Computed values

r2SCAN+rVV10 gives an otherwise bare anatase TiO2(001) slab carrying 7.0 adsorbed HBr per nm² (1.28 nm² cell) (remark: a rebuilt layer, which a real surface needn't reach; from a provisional projection; the starting surface has a lower form) a mean Br-H ICOHP for added bromine bonded to 1 H of -6.54 eV and a mean BO(Br–H) by ICOBI, added Br bonded to 1 H of 0.86.